Computed values

formula  symmetry  theory  density of electronic states at εF [per eV per atom]
Mg2ZnGa5  Pbam  r2SCAN  0.32
VCo6Zn5  Cmmm  r2SCAN  0.47
CaLa₄Co₂  P1̄  r2SCAN  0.79
Sr₂Pd₄GeBi₃  P4̄m2  r2SCAN  0.52
ScNi₂In₂  P4/nmm  r2SCAN  0.56
Mg₄Rh₃  I4/mmm  r2SCAN  0.42
Mg2Pd5Au  I4/mmm  r2SCAN  0.81
Bi₁₂VO₂₀  I23  r²SCAN+U  0.22
YbPdPb  P-62m  r2SCAN  1.00
LaZnGa₂Al  I4̄m2  r2SCAN  0.29
Y₃CuZn₂  Cmmm  r2SCAN  0.79
SrRhSb  Pnma  r2SCAN  0.60
ScIrPdAl  F4̄3m  r2SCAN  0.46
Cu3Sn3S8  R-3m  r2SCAN  0.25
Y₂IrPtGa₄  Amm2  r2SCAN  0.47
Ag3Cu4F12  C2/m  r²SCAN+U  0.57
LaMgRh₂Ga₂  P3̄m1  r2SCAN  0.38
Sc3IrGa2AlGe2  Amm2  r2SCAN  0.26
FePd₈Ga₂  C2/m  r2SCAN  0.46
MgPd₄Sn₃  I4/mmm  r2SCAN  0.34
La₂Mg₄PdPt  Amm2  r2SCAN  0.52
Sr₄Cu  Pm3̄m  r2SCAN  0.78
K2TaWO6  Fm-3m  r²SCAN+U  0.13
Mn2Rh4Ir3  C2/m  r2SCAN  0.94